First-principles data

PBE0-D4//rev-vdW-DF2 run on sublimation Ga2(C7H10NO)2(Me)4(s) → Ga2(C7H10NO)2(Me)4(g) (C7H10NO has SMILES [O-]N=C1CC2CCC1C2), molecular crystal in the C2/c structure, primitive cell of 2 formula units (remark: the same calculation in rev-vdW-DF2 missed its lab check on differences between like compounds) finished: static energy of sublimation ΔE_sub, phonons and molecular vibrations excluded = 139.7 kJ/mol, latent heat of sublimation at 298 K, estimated by subtracting 2RT from the static energy = 134.8 kJ/mol, D4 dispersion correction to the static sublimation energy = 151.0 kJ/mol
r²SCAN-D4//rev-vdW-DF2 run on sublimation Al2(C6H14NO)2(Me)4(s) → Al2(C6H14NO)2(Me)4(g) (C6H14NO has SMILES CNCC(C)(C)C[O-]), molecular crystal in the P21/c structure, primitive cell of 2 formula units (remark: the same calculation in rev-vdW-DF2 missed its lab check on differences between like compounds) finished: static energy of sublimation ΔE_sub, phonons and molecular vibrations excluded = 134.9 kJ/mol, latent heat of sublimation at 298 K, estimated by subtracting 2RT from the static energy = 129.9 kJ/mol, D4 dispersion correction to the static sublimation energy = 78.5 kJ/mol
rev-vdW-DF2 run on solid Y(C12H19N2)(C5H5)2 (C12H19N2 has SMILES CC(C)N=C([N-]C(C)C)C1=CC=CC1), molecular crystal in the P21/c structure, primitive cell of 4 formula units (remark: this method missed its lab check on differences between like compounds; this functional's sublimation energies depend on the pseudopotentials) finished: static energy of sublimation ΔE_sub, phonons and molecular vibrations excluded = 136.6 kJ/mol, latent heat of sublimation at 298 K, estimated by subtracting 2RT from the static energy = 131.7 kJ/mol, rigid-molecule static sublimation energy (in-crystal molecular geometry) = 142.1 kJ/mol, molecular relaxation energy (gas-phase minimum minus isolated molecule at its crystal geometry) = -5.5 kJ/mol
PBE0-D4//rev-vdW-DF2 run on sublimation Ga2(hmds)2(Me)2(NH2)2(s) → Ga2(hmds)2(Me)2(NH2)2(g), molecular crystal in the P21/c structure, primitive cell of 2 formula units (remark: the same calculation in rev-vdW-DF2 missed its lab check on differences between like compounds) finished: static energy of sublimation ΔE_sub, phonons and molecular vibrations excluded = 141.1 kJ/mol, latent heat of sublimation at 298 K, estimated by subtracting 2RT from the static energy = 136.2 kJ/mol, D4 dispersion correction to the static sublimation energy = 158.1 kJ/mol
r²SCAN+rVV10//rev-vdW-DF2 run on solid Sn(tBu)2(C5H4NSe)2 (C5H4NSe has SMILES [Se-]c1ccccn1), molecular crystal, space group C2, 1 formula unit per primitive cell (remark: the same calculation in rev-vdW-DF2 missed its lab check on differences between like compounds) finished: static energy of sublimation ΔE_sub, phonons and molecular vibrations excluded = 149.9 kJ/mol, heat of sublimation at 298 K = 146.7 kJ/mol
r²SCAN+rVV10//rev-vdW-DF2 run on sublimation Zn4(dmae)4(Me)4(s) → Zn4(dmae)4(Me)4(g), molecular crystal in the P42/n structure, primitive cell of 2 formula units (remark: the same calculation in rev-vdW-DF2 missed its lab check on differences between like compounds) finished: static energy of sublimation ΔE_sub, phonons and molecular vibrations excluded = 160.6 kJ/mol, heat of sublimation at 298 K = 157.8 kJ/mol
PBE0-D4//rev-vdW-DF2 run on the sublimation 2 AlCl3(s) → Al2Cl6(g), layered structure, space group C2/m, 2 formula units per primitive cell (remark: the same calculation in rev-vdW-DF2 missed its lab check on differences between like compounds) finished: static energy of sublimation ΔE_sub, phonons and molecular vibrations excluded = 137.2 kJ/mol, heat of sublimation at 298 K = 133.4 kJ/mol
PBE0-D4//rev-vdW-DF2 run on solid Rh2(C14H18)(CO)4 (C14H18 has SMILES CC1=C(C)C2=C(C)C(C)=C(C)C2=C1C), molecular crystal in the P21/c structure, primitive cell of 4 formula units (remark: the same calculation in rev-vdW-DF2 missed its lab check on differences between like compounds) finished: static energy of sublimation ΔE_sub, phonons and molecular vibrations excluded = 113.8 kJ/mol, latent heat of sublimation at 298 K, estimated by subtracting 2RT from the static energy = 108.8 kJ/mol, D4 dispersion correction to the static sublimation energy = 124.2 kJ/mol